First-principles data

At the SevenNet-0 (machine-learned potential) level, BiScCa₂O₆ [Fm3̄m] shows a formation energy of -2.29 eV atom⁻¹.
At the hybrid DFT (HSE06) level, ZnPd₃Sr₂Ge₄ [P4̄m2] shows a formation energy of -0.67 eV atom⁻¹.
According to hybrid DFT (HSE06), Cu₄NiCo₅ [P3m1] (remark: doubtful) has a formation energy of 0.01 eV atom⁻¹.
According to r2SCAN+D3(BJ), CaSnZn2O4 [Imm2] (remark: doubtful: it includes the strain energy of another functional's geometry) has a formation energy of -1.71 eV atom⁻¹.